TiVO4 in No. 84 by DFT-r2SCAN (remark: the magnetic order is undecided) → largest atomic moment 0.84 μB, magnetisation 0.16 T, lead of parallel spins over the best other order 0.0 meV per magnetic atom
SrCaMn2O6 in No. 31 by DFT-HSE06 → largest atomic moment 2.53 μB, magnetisation 0.00 T, lead of parallel spins over the best other order -54 meV per magnetic atom
Ni2FeSbO6 in No. 146 by DFT-HSE06 → largest atomic moment 3.96 μB, magnetisation 0.11 T, lead of parallel spins over the best other order -57 meV per magnetic atom
Chevrel-phase KMo6S8 by DFT-r2SCAN (remark: the magnetic order is undecided) → largest atomic moment 0.12 μB, magnetisation 0.05 T, size of the spin polarisation at Fermi level 39 %